When NbWMo<sub>4</sub> [Cmmm] is calculated with WC, the near-Fermi-level density of states (DOS, window half-width ≈ 0.2 eV) is 0.510 states/eV per atom.
We ran HSE on PdAu<sub>6</sub>Ga [I4/mmm] (remark: without LO-TO splitting) and found that its maximum zone-center phonon frequency (no LO-TO splitting) is 165 1/cm.